DFT results

DFT (LDA) predicts that Na₂FeC₅N₆H₄O₃ [Pnnm] (remark: doubtful) has a reciprocal of the direction-averaged inverse hole effective mass of 5.309 m₀.